DFT results

KSiN5O2 (P21/c)
functional: PBEsol
computed band gap: 1.4 eV

SrPdNiSi5 (Imm2)
functional: MGGAC
computed band gap: 0.0 eV